DFT results

Within HSEsol, a slab model of the (11-20) surface of HgSrO2 (~12 Å thick, outermost Hg replaced by Mg) is found to have a conduction band minimum below the vacuum level of 1.79 eV.
Within rMS-RPBEl, a 2D form of CdI2-type silicon disulfide (3L) is found to have a conduction band minimum below the vacuum level of 4.64 eV.
A 2D form of AlSCl [P3m1, trigonal] (3L) was studied in LDA (remark: doubtful), where its conduction band minimum below the vacuum level equals 7.22 eV.
Sn2SrSe3(010) [Pmc21, orthorhombic] (11.0 Å thick film) was studied in r2SCAN, where its conduction band minimum below the vacuum level equals 3.62 eV.
Within LDA, the (110) surface of CoAsO4 [Imma] (8.0 Å film) is found to have a conduction band minimum below the vacuum level of 5.77 eV.
ZrRb2Cl2I4(001) [C2/m, monoclinic] (6.4 Å thick film) was studied in sX-LDA, where its conduction band minimum below the vacuum level equals 3.92 eV.
Within HSE06, Zn2HgS3(100) [Imm2, orthorhombic] (5.8 Å thick film) is found to have a conduction band minimum below the vacuum level of 3.70 eV.
A slab model of the (110) surface of ScRbO2 (roughly 10 angstroms thick, using the ordered phase's crystallographic axes, outermost rubidium atoms replaced by potassium) was studied in r2SCAN, where its conduction band minimum below the vacuum level equals 1.32 eV.
Within HSE12+SOC, InSrClBr2(010) [P21/m, monoclinic] (9.4 Å thick film) is found to have a conduction band minimum below the vacuum level of 1.96 eV.
Within LDA, TlK2PO4(100) [Imm2, orthorhombic] (14.2 Å thick film) is found to have a conduction band minimum below the vacuum level of 2.85 eV.
Sr2OPo(100) [P4/nmm, tetragonal] (9.6 Å thick film) was studied in r2SCAN, where its conduction band minimum below the vacuum level equals 2.01 eV.
Within PBEsol, ordered Si0.5Ge0.25Sn0.25(100) [P2/m, monoclinic] (H-capped slab of thickness 20.0 Å) is found to have a conduction band minimum below the vacuum level of 3.89 eV.
Within r2SCAN, the (010) surface of CaZnAs [C2/m] (4.2 Å film) is found to have a conduction band minimum below the vacuum level of 2.71 eV.
Within LDA, a (100) film of GeTe (about 12 Å thick) is found to have a conduction band minimum below the vacuum level of 3.99 eV.
Within r2SCAN+D4, Mg2RaS3(010) [Immm, orthorhombic] (10.4 Å thick film) is found to have a conduction band minimum below the vacuum level of 2.32 eV.
sodium cyanamide(100) [C2/m, monoclinic] (11.8 Å thick film) was studied in LDA, where its conduction band minimum below the vacuum level equals 2.08 eV.
A 2D form of Mo2TiS5Se was studied in WC, where its conduction band minimum below the vacuum level equals 5.97 eV.
The (100) surface of RbAgO2 [Cmcm] (7.0 Å film) was studied in r2SCAN+rVV10, where its conduction band minimum below the vacuum level equals 3.45 eV.
TlAg2AsS4(010) [I222, orthorhombic] (10.1 Å thick film) was studied in rSCAN, where its conduction band minimum below the vacuum level equals 4.21 eV.
The (010) surface of Al4GaP3As2 [Cm] (7.8 Å film) was studied in r2SCAN, where its conduction band minimum below the vacuum level equals 4.12 eV.
NbTa2O6(101) [P42/mnm, tetragonal] (8.6 Å thick film) was studied in SCAN+rVV10, where its conduction band minimum below the vacuum level equals 4.72 eV.
Within HISS+SOC, the (100) surface of BaMg2As2 [I4/mmm] (8.6 Å film) is found to have a conduction band minimum below the vacuum level of 3.28 eV.
Al2SiSe(110) [I-42d, tetragonal] (10.1 Å thick film) was studied in r2SCAN, where its conduction band minimum below the vacuum level equals 4.50 eV.
Within HSE06, a neutral Mo-on-Se antisite (site 3 of 4) in a sheet of WMo3Se4Te4 (72-atom cell) (remark: doubtful) is found to have a conduction band minimum below the vacuum level of 4.26 eV.
AlAuS2(10-10) [R-3m, rhombohedral] (10.2 Å thick film) was studied in optB88-vdW, where its conduction band minimum below the vacuum level equals 5.90 eV.
The (010) surface of KAuSe [Cmcm] (4.1 Å film) was studied in WC, where its conduction band minimum below the vacuum level equals 1.75 eV.
Within HISS, barium azide(010) [P21/m, monoclinic] (4.3 Å thick film) is found to have a conduction band minimum below the vacuum level of 1.63 eV.
Within r2SCAN, Al2CaSe4(100) [I422, tetragonal] (3.7 Å thick film) is found to have a conduction band minimum below the vacuum level of 2.82 eV.
Zn4CdSe4Te(11-20) [R3m, rhombohedral] (6.1 Å thick film) was studied in SOGGA, where its conduction band minimum below the vacuum level equals 3.79 eV.
The (010) surface of α-Li2IrO3 [C2/m] (12.6 Å film) was studied in HSE06 (remark: doubtful: this k-mesh is coarse for a metal), where its conduction band minimum below the vacuum level equals 5.02 eV.
Within PBEsol+U+SOC, Mn2MgF6(0001) [R-3, rhombohedral] (10.1 Å thick film) is found to have a conduction band minimum below the vacuum level of 3.48 eV.
The (001) surface of NaCuF3 [Pnma] (8.1 Å film) was studied in HSE12s, where its conduction band minimum below the vacuum level equals 2.83 eV.